- La1 Rb1 S2 (P6_3/mmc), in the RbYbS2 lattice: r²SCANh calculated minimum vertical band gap 3.095 eV
- Co1 Fe1 Ga1 (P6_3/mmc): r2SCAN enthalpy of formation -0.09 eV per atom
- Ag2 In1 Sb1 (P4/mmm): r2SCAN (remark: doubtful: the cell is unstable against strain in DFT) C11 70.31 GPa, C12 83.05 GPa, C13 33.93 GPa, C33 104.6 GPa, C44 -4.66 GPa
- C7H5P (Pc), under uniaxial strain of +1% in the [010] direction: HSE06+BSE (remark: doubtful: the cell may not be fully relaxed) binding energy E_bind of the lowest momentum-direct exciton 1.676 eV